[r²SCAN] monoclinic Cu2ZnSiTeSe3 (Cm, No. 8): mean phonon frequency ⟨ω⟩ for Cu atoms = 123 cm-1, mean phonon frequency ⟨ω⟩ for Zn atoms = 134 cm-1, mean phonon frequency ⟨ω⟩ for Si atoms = 334 cm-1, mean phonon frequency ⟨ω⟩ for Te atoms = 124 cm-1, mean phonon frequency ⟨ω⟩ for Se atoms = 159 cm-1
[r²SCAN+rVV10] molybdenite (molybdenum disulfide) (P6_3/mmc, No. 194), T/K = 300: 100 × F_cubic/F_harmonic at classical thermal displacements = 12, four-phonon percentage of the total scattering rate of heat-carrying phonons = 2, off-diagonal contribution to lattice thermal conductivity in percent = 0.00